Ta3MoO6 in R3, uniaxial strain ∥ [0001]: +0.5%
functional: DFT (PBEsol)
electronic density of states near the Fermi level (within about 0.2 eV): 0.533 states/eV per atom
strain energy: 0.245 meV/atom
tension-positive uniaxial stress: 1.705 GPa

titanium nitride (TiN) in P63/mmc
functional: DFT (PBE)
electronic density of states near the Fermi level (within about 0.2 eV): 0.556 states/eV per atom

Co5Ni2Cu in P3m1, using the Co5Ag2Cu cell parameters
functional: DFT (PBEsol)
electronic density of states near the Fermi level (within about 0.2 eV): 1.058 states/eV per atom
spin polarisation in the vicinity of the Fermi level: -67.07 %
largest local magnetic moment (spin contribution): 1.819 μB

NbRhCo2 in P4/mmm
functional: DFT (PBEsol)
electronic density of states near the Fermi level (within about 0.2 eV): 0.863 states/eV per atom
avg. Fermi velocity v_F: 3.145 10⁵ m/s
intraband plasma frequency ω_p (isotropic average): 4.847 eV
ab-plane unscreened plasma frequency: 4.780 eV
intraband plasma energy for polarisation parallel to the c axis: 4.979 eV
ρ_0λ averaged over transport directions: 9.030 10⁻¹⁶ Ω m²

TiSSe in P-3m1
functional: DFT-LDA
electronic density of states near the Fermi level (within about 0.2 eV): 0.281 states/eV per atom

HfTaNb2N4 in R-3m
functional: LAK
electronic density of states near the Fermi level (within about 0.2 eV): 0.357 states/eV per atom

B1 aluminum arsenide
functional: rSCAN
electronic density of states near the Fermi level (within about 0.2 eV): 0.351 states/eV per atom
avg. Fermi velocity v_F: 7.464 10⁵ m/s

CuO in P42/mmc, +1.6% biaxial strain in the (001) plane
functional: DFT (PBEsol)
electronic density of states near the Fermi level (within about 0.2 eV): 0.543 states/eV per atom
avg. Fermi velocity v_F: 3.061 10⁵ m/s